{"formula": "HP2-S₂Si", "case": "Mn substitutional on Si, on the 4e position, fractional coordinates 0.2, 0.13, 0.66", "xc": "r2SCAN with HSE06 band edges", "remark": "further charges may be stable", "unpaired electron count at charge +1": 2, "unpaired electron count at charge 0": 3, "unpaired electron count at charge -1": 4, "unpaired electron count at charge -2": 5}